DFT results

HSE06 + one-dimensional multiphonon theory gives Si on C's site next to a vacancy of C in 4H-SiC in P63mc (on the hexagonal site of C and the quasi-cubic site of C, net spin 1 μB at charge +1 and 0 μB at charge 0, in a metastable form at charge +1) (remark: other routes probably dominate; such values missed their lab check badly, and real capture can be far faster) a direct multiphonon electron capture cross-section at 300 K, charge state +1 of 4.3e-20 cm², a direct multiphonon electron capture cross-section at 150 K, charge state +1 of 2.1e-20 cm², a direct multiphonon electron capture cross-section at 450 K, charge state +1 of 1.3e-19 cm², a direct multiphonon electron capture coefficient at 300 K for the defect in charge state +1 of 8.4e-13 cm³/s and an Eσ for electron capture near 300 K, initial charge state q = +1 of 0.05 eV.